We ran r2SCAN+rVV10 on a (110)-oriented surface of barium silicide (I41/amd) (8.3 Å thick) (remark: doubtful: it includes the strain energy of another functional's geometry) and found that its surface energy is 0.76 J/m2.

We ran PBEsol on the (010) surface of YNbO4 (P2/c) (10.8 Å film) and found that its surface energy is 1.44 J/m2.